DFT results

compound	symmetry	system	functional	result
Al2 Ga1 Ge1 Pt1 Sc3 Sn1	Ima2, no. 46	-	r2SCAN meta-GGA	mass density 6.432 g/cm3; average nearest-neighbor distance 2.677 Å; lattice parameter along the a axis 8.231 Å; b 11.82 Å; c 6.846 Å; average distance from the Pt site to its 9 nearest neighbors 2.669 Å
Co1 In4	Ibam, no. 72	with the lattice vectors of Mg4Co	HSE12	calculated energy band gap 0.00 eV
Ba2 Cl1 N1	R-3m, no. 166	-	vdW-DF2	calculated Eg (direct) 1.358 eV
neodymium copper oxide	I4/mmm, no. 139	-	PBEsol+DMFT	maximum dynamically screened moment of a d shell in the paramagnetic state 0.170 μ_B; largest equal-time local magnetic moment of any d shell 0.763 μ_B; m*/m_band 1.661
C2 Fe2 La1	I4/mmm, no. 139	-	PBEsol+SOC	density of states within about 0.2 eV of the Fermi energy 0.679 states/eV per atom
Cr7 Mo1	I4/mmm, no. 139	pressure: 6 GPa	HSE06 hybrid DFT	density of states within about 0.2 eV of the Fermi energy 0.342 states/eV per atom; modulus of rigidity (Hill average) 164.1 GPa; E_VRH 419.4 GPa; elastic stiffness c11 521.2 GPa; elastic stiffness c12 258.6 GPa; elastic stiffness c13 160.0 GPa
ordered MgSe0.125Te0.875	Fmm2, no. 42	(100) in-plane biaxial strain of +1.5%	TASK	calculated energy band gap 4.16 eV
Cu4 Sc1 Y1 Zr6	I4mm, no. 107	-	r²SCAN+SOC	volume per atom 19.9 Å³/atom
Al1 N4 Sc1 Y2	Pmmm, no. 47	-	PET-MAD-S 1.6 (machine-learned potential)	modulus of rigidity (Hill average) 123.4 GPa; E_VRH 299.2 GPa; isotropic Poisson ratio (VRH) 0.212; isotropic aggregate VP 8.178 km/s; vt (polycrystal) 4.943 km/s; Debye temperature derived from elastic moduli 699.7 K
Cu1 Ga2 Ti6	P-62m, no. 189	-	MACE-MPA-0 (machine-learned potential)	lowest optical phonon frequency at Γ (imaginary shown as negative) 99.53 1/cm
HfRh5Ni2	I4/mmm	-	r2SCAN meta-GGA	heat of formation -0.33 eV atom⁻¹
Mn1 Rh2 Sc1	P4/mmm, no. 123	-	SCAN	total magnetic moment per atom 1.10 μB per atom